bare, unpassivated NiSi(010) (space group No. 62, Pnma setting, b shortest), Si atom (bonded to 4 Br) of intact adsorbed SiBr4, 0.89 nm⁻² coverage by r²SCAN on r²SCAN+rVV10 geometries (remark: the thin slab distorts; the surface is metastable, as it has a lower form; at best metastable, as a reacted form is lower) -> ground-state Bader charge of Si 2.53 e, Q_Bader of Si (final state, incl. core-hole charge) 1.13 e, gain in QTAIM electron population of the adsorbate due to the core hole (exaggerates the charge transfer) 1.02
non-crystalline In–Ga–Zn oxide with [In]:[Ga]:[Zn] = 1:3:6, O atom (of those within 4 Å) whose 1s level changes most at an O vacancy (charge +2) by r²SCAN with half a core hole (remark: such values missed their lab check; a learned potential made the glass; some sites aren't minima in HSE06; some sites include a lasting rearrangement of the glass) -> O K-edge onset shift relative to the same atom without the defect, averaged over the 3 sites bonded to 2 Ga and 1 Zn -0.16 eV, shift of the onset of the O K-edge absorption (relative to the same atom without the defect, mean over the 3 sites where it's bonded to 1 In, 1 Ga and 1 Zn) -0.13 eV, shift of the onset of the O K-edge absorption (relative to the same atom without the defect, mean over the 4 sites where it's bonded to 1 In, 1 Ga and 2 Zn) -0.08 eV, O K-edge absorption centroid shift relative to the same atom without the defect, averaged over 17 sites -0.03 eV, shift in the centre of gravity of the O K-edge absorption with respect to the same atom in the absence of the defect, minimum across 17 sites -0.49 eV, shift in the centre of gravity of the O K-edge absorption with respect to the same atom in the absence of the defect, maximum across 17 sites 0.38 eV
InGaZnO₄ (amorphous, low density, 5.24 g/cm³), O atom (bonded to 1 In, 2 Ga and 1 Zn at 1.81 to 2.63 Å), pristine, quenched model 1 by r²SCAN with semicore states (remark: such values missed their lab check; a learned potential made the glass; the sign means little, as η is near 1) -> NQCC C_Q for ¹⁷O 2.97 MHz
ion-pair production in the gas phase (e + SiHBr → SiH⁺ + Br⁻ + e) by B2GP-PLYP-D3(BJ)//ωB97X-D3(BJ) (remark: not checked against measurements) -> E_th (thermochemical, 0 K) 8.33 eV
wurtzite GaN with 25% In on the cation sublattice, stress-free, Ga₃₆In₁₂N₄₈ SQS supercell, one configuration by r²SCAN+rVV10 (remark: not checked against measurements) -> lattice parameter a 3.266 angstrom, unit-cell parameter c 5.302 angstrom
non-crystalline In–Ga–Zn oxide with [In]:[Ga]:[Zn] = 3:1:2, In atom (bonded to 6 O at 2.14 to 2.29 Å), pristine, quenched model 4 by LAK on r²SCAN geometries (remark: such values missed their lab check, which had only other elements; a learned potential made the glass) -> C_Q (e²qQ/h) of ¹¹⁵In 163 MHz
hydroxylated monoclinic HfO2(-111), with 2.3 terminal OH and 2.3 bridging OH per nm², band of the O-H stretch of hydrogen-bonded OH bonded to two Hf (the higher in wavenumber of 2 such; one mode per cell) at the reacting site after the step O-H* + Hf(OMe)4 → O-Hf(OMe)3* + MeOH, 1.3 nm² cell by DFT (PBEsol) (remark: not checked against measurements; the product may have lower forms) -> surface-normal component of the infrared intensity per cell 41 km/mol
isolated neutral Na–S atom pair, zero of energy at infinitely separated atoms, lowest electronic state obtained by scalar-relativistic LDA (remark: not checked against measurements) -> V(r = 0.9 Å) 61.03 eV, V(r = 1 Å) 39.82 eV, V(r = 1.1 Å) 26.81 eV, V(r = 1.2 Å) 18.39 eV, V(r = 1.3 Å) 12.58 eV, V(r = 1.4 Å) 8.300 eV
RhTe (P63/mmc), r2SCAN structure by LAK -> v_F (Fermi-surface average) 6.79 ×10⁵ m/s
F-terminated m-ZrO₂(-111) (18.0 F nm⁻²), reaction Zr* + 4 F* + 3 Si(CH3)3(OCH3)(g) → Zr vacancy + ZrF(OCH3)3(g) + 3 SiF(CH3)3(g) at a top Zr atom (originally bonded to already come out onto the surface, 6.4 Å from its site, and has 6 F), after surface restructuring, in a cell of 1.33 nm² by HSE06-D3(BJ)//r²SCAN+rVV10 (remark: r2SCAN+rVV10 missed its lab check on which materials etch; the surface has many rebuilt forms, and lower ones may exist; the surface is metastable, as it has a lower form) -> ΔE_overall per atom removed 2.14 eV
elementary step SiICH₂CHCH₂* + * → CH₂CHCH₂* + SiI* on Si-terminated CoSi₂(111) by rev-vdW-DF2 (remark: this method missed its lab check) -> forward activation barrier from the adsorbed reactant 1.18 eV
α-cristobalite SiO₂(101) slab terminated by 4.9 single Si–OH groups per nm² of surface, etch step (*O)3SiCl + HF(g) → (*O)2SiClF + *OH (HF breaking the Si-O back bond), simulation box with 1.63 nm² in-plane area by r²SCAN+rVV10 -> bond length d_Si–F in the product for the bond formed in the reaction 1.59 angstrom, bond length d_O–H in the product for the bond formed in the reaction 0.96 angstrom